## amorphous InGaZnO4, Zn atom (bonded to 4 O; 3.83 Å from the defect) at an O vacancy (charge 0; the missing O was bonded to 1 In, 1 Ga and 2 Zn; nearest metals Zn at 1.5 Å, Ga at 2.0 Å, Zn at 2.3 Å, In at 2.9 Å and Ga at 3.3 Å)
LAK on r2SCAN geometries results
remark: such values missed their lab check; a learned potential made the glass
⁶⁷Zn NMR quadrupolar coupling parameter C_Q: 20.6 MHz

## gaseous La(iPrCp), name: (isopropylcyclopentadienyl)lanthanum
B2GP-PLYP-D3(BJ)//ωB97X-D3(BJ) results
remark: not checked against measurements; a ground state's spin is unsure; spin-contaminated
EA_v: 0.46 eV
electron affinity E(optimized neutral) − E(optimized anion): 0.53 eV

## gas-phase dissociative ionization e⁻ + (CH2SiH3)2 → CH2SiH3⁺ (rearranged) + CH2SiH3 + 2 e⁻, parent molecule: 1,4-disilabutane
r2SCAN-D4//ωB97X-D3(BJ) results
remark: not checked against measurements
0 K thermochemical threshold energy: 10.32 eV

## bare RuAl(110), C atom (bonded to 3 H and C; one of 2 alike) of intact adsorbed AlMe2(OiPr), coverage 1.00 per nm²
r2SCAN on r2SCAN+rVV10 geometries results
remark: at best metastable, as a reacted form is lower
Q_Bader of C (ground state): -0.01 e
Bader charge on C in the core-hole state, including the charge of the hole: -1.11 e
adsorbate's uptake of Bader electrons in response to core ionisation (overstates the charge transfer): 0.45
difference between the highest and lowest initial-state C 1s shifts of like atoms: 0.08 eV

## breakup of the free negative ion IrH2F⁻ into IrHF and H⁻ fragments
ωB97M-V//ωB97X-D3(BJ) results
remark: not checked against measurements; a ground state's spin is unsure
energy of dissociation at 0 K: 4.60 eV

## surface reaction HCOO_ads → HCO_ads + O_ads on single-crystal Rh(111)
RPBE//rev-vdW-DF2 results
remark: not checked against measurements
energy change of the surface reaction, each species adsorbed on its own: 0.52 eV

## Hf3Al3C5 [P63/mmc], r2SCAN structure
LAK results
average Fermi velocity: 9.13 ×10⁵ m/s

## grain-boundary O in fcc Cu (Σ19 symmetric tilt, (331) plane, [1-10] axis), A = 1.11 nm² per solute
r2SCAN meta-GGA results
remark: only its sign was checked against measurements
Rice-Wang embrittlement energy per solute atom, signed negative for embrittlers and positive for cohesion enhancers, solute at its lowest-energy site on either fracture surface: -1.11 eV
change in work of separation per unit area (solute at its most stable site on either fracture surface): -0.16 J/m²

## β-Ga2O3 [C2/m], H_i–N_O center, charge +1, spin 1/2, on the O site with 3 Ga at a mean 1.87 Å, about C1 symmetry, nucleus: Ga with 5 O at 1.95 to 2.11 Å and 1 N at 1.96 Å, 1.96 Å from the atom with the most spin
DD-PBE0 on HSE06 geometries results
remark: this charge is never the stable one
N↑ − N↓ in the atom's Voronoi cell: -0.004 electrons

## isolated Mo adatom on clean β-Si3N4(0001), unreacted with the surface
DFT (PBEsol) results
remark: the same calculation in r2SCAN+rVV10 missed its lab check; the surface is metastable, as it has a lower form
atomic binding energy to the surface, referenced to the atom in vacuum (positive if bound): 6.02 eV

## wurtzite ZnO with Mg on 25% of the cation sites, with the dopants confined to every second basal plane, stress-free, Zn36Mg12O48 cell
DFT-LDA results
remark: not checked against measurements
c-axis longitudinal acoustic velocity with piezoelectric stiffening: 6.79 km/s

## YCd3 [Cmcm], r2SCAN structure, axes c < a < b
r2SCAN meta-GGA results
specific Sharvin conductance, (001) plane: 0.559 ×10¹⁵ S/m²
specific Sharvin conductance, (100) plane: 0.409 ×10¹⁵ S/m²
specific Sharvin conductance, (010) plane: 0.429 ×10¹⁵ S/m²
specific Sharvin conductance, (110) plane: 0.416 ×10¹⁵ S/m²
specific Sharvin conductance, (101) plane: 0.526 ×10¹⁵ S/m²
specific Sharvin conductance, (011) plane: 0.548 ×10¹⁵ S/m²

## gas-phase reaction SiCl(NH2)3 → SiCl(NH2)2 + NH2
a collision-limit estimate on r2SCAN-D4//PBE0-D3(BJ) results
remark: not checked against measurements
upper limit of log10 k∞ (k∞ in s⁻¹) at 200 °C: -29.0
upper limit of log10 k∞ (k∞ in s⁻¹) at 300 °C: -20.7
upper limit of log10 k∞ (k∞ in s⁻¹) at 400 °C: -14.8

## molecular O2 trapped interstitially in an amorphous In/Ga/Zn oxide, In:Ga:Zn = 5:1:3, site by a void, relaxed structure for q = 0: triplet O2, zero metal coordination on each O
r2SCAN meta-GGA results
remark: a learned potential made the glass; not checked against measurements, and a related check on crystals missed; one site in one model
effective U of the defect: 0.38 eV

## c-BN, Al_B, uncharged
r2SCAN + T-matrix results
remark: not checked against measurements
ν_res for phonon scattering: 11 THz

## free-standing (111) slab of polar orthorhombic (Pca21) Hf0.5Zr0.5O2 with 5 cation layers, polar axis c, Hf and Zr in alternate planes, at -3% biaxial strain, bare, faces named by its polarization as cut
r2SCAN+rVV10 results
remark: not checked against measurements; the film left that phase as it relaxed, and what it became depends on the search
vertical distance from cation layer 1 to cation layer 2, counted from the surface with positive bound charge: 2.991 angstrom
vertical distance from cation layer 2 to cation layer 3, counted from the surface with positive bound charge: 3.061 angstrom
vertical distance from cation layer 3 to cation layer 4, counted from the surface with positive bound charge: 3.071 angstrom
vertical distance from cation layer 4 to cation layer 5, counted from the surface with positive bound charge: 3.054 angstrom

## amorphous-phase In2O3, In atom (bonded to 6 O; 3.55 Å from the defect) at an O vacancy holding one H (charge -1; as H on metal; the missing O was bonded to 3 In; nearest metals In at 1.8 Å, In at 1.9 Å, In at 2.2 Å, In at 3.5 Å and In at 3.5 Å)
r2SCAN meta-GGA results
remark: not checked against measurements; a learned potential made the glass; it may ionize in a larger cell; metals trap two of the electrons, and in HSE06 such forms are almost never as stable as charge +1; without the cell's charged background, about 0.2 eV higher per unit of positive charge; with the core hole its sign may differ
In 1s BE shift (initial state only) vs. mean In BE of the defect-free film: -0.35 eV
In 1s BE shift (initial state only, same atom, defective minus pristine): -0.01 eV

## reaction cyclo[C(CH2CH3)CH2CH2CHCH]* → EtCpH* + H* on Ni(111), EtCpH: 1-ethylcyclopentadiene
harmonic transition-state theory on optB88-vdW//rev-vdW-DF2 results
remark: the same calculation in rev-vdW-DF2 missed its lab check on barriers
log10 of the forward rate constant in s⁻¹ at 200 °C: 9.3
log10 of the forward rate constant in s⁻¹ at 300 °C: 9.9
log10 of the forward rate constant in s⁻¹ at 400 °C: 10.3
lg(k_rev/s⁻¹) at 300 °C, site-normalised, unit coverages: 7.3

## homogeneous gas-phase protolytic reaction between NbF5 and HCOOH producing Nb(HCOO)F4 and HF
ωB97M-V//ωB97X-D3(BJ) results
Eckart tunnelling correction κ for the highest-energy TS at 100 °C: 1
Eckart tunnelling correction κ for the highest-energy TS at 200 °C: 1
Eckart tunnelling correction κ for the highest-energy TS at 300 °C: 1
Eckart tunnelling correction κ for the highest-energy TS at 400 °C: 1

## Ru(0001)-(2×2)-O (0.25 ML, hcp sites) after adsorption of 23.8 F/nm², removal of one surface atom as RuOF4(g), 1.01 nm² surface cell
rev-vdW-DF2//r2SCAN+rVV10 results
remark: not checked against measurements; a rebuilt layer, which a real surface needn't reach; an upper bound
removal energy at the easiest site found, with any ligands taken from the surface: 3.55 eV

## Mg at the Σ3 (110) twist grain boundary in bcc Mo, one solute atom per 0.84 nm²
RPBE results
remark: only its sign in r2SCAN was checked against measurements
Rice-Wang embrittlement energy per solute atom, signed negative for embrittlers and positive for cohesion enhancers, solute at its lowest-energy site on either fracture surface: -1.25 eV

## Si(001)-(2×1):H surface, apart from the reacting sites, reaction Si2H6(g) → SiH3* + SiH3* (dissociative adsorption) at neighbouring atoms of two dimers in one row (bare Si and bare Si), 2.36 nm² surface cell
transition-state theory on HSE06-D3(BJ)//r2SCAN+rVV10 results
remark: r2SCAN+rVV10 missed its lab check on barriers
lg(r/s⁻¹) per free surface site, gas → TS, 1 Torr, 400 °C: 3.6
lg(r/s⁻¹) per free surface site, gas → TS, 1 Torr, 600 °C: 3.3
lg(r/s⁻¹) per free surface site, gas → TS, 1 Torr, 800 °C: 3.1
lg(r/s⁻¹) per free surface site, gas → TS, 1 Torr, 1000 °C: 3.0
lg(k/s⁻¹), adsorbed state → TS, at 400 °C: 9.5
lg(k/s⁻¹), adsorbed state → TS, at 600 °C: 10.0

## bare rutile SnO2(110), surface Sn atom (bonded to 5 O; 1.6 Å below the surface's top heavy atom; one of 6 alike)
PBEsol ΔSCF on r2SCAN+rVV10 geometries results
remark: its lab check passed, but had no case like this; its calibration, in a metal, may not carry over; less sure, as electrons probably drifted into a level that the hole pulls down
Sn 3d5/2 XPS binding energy on the vacuum scale with single-line experimental calibration: 493.40 eV

## polar orthorhombic (Pca21) ZrO2 with Sr on 3.12% of the cation sites and compensating vacancies on 1.56% of the O sites, εxx = εyy = +2% referred to the polar phase's (111) plane, this phase's own lowest-energy orientation, one SQS realization, Zr31SrO63
HSE06 on r2SCAN+rVV10 geometries results
remark: not checked against measurements
highest occupied level relative to that of the polar Pca2_1 film, aligned at the anions: 0.00 eV
ΔE_CBM vs polar Pca21 film (anion alignment): 0.00 eV